compound; space group; theory; remark; E_form [eV/atom]
Sc3Os3Ge2Si; #189; SCAN; doubtful: it includes the strain energy of another functional's geometry; -0.88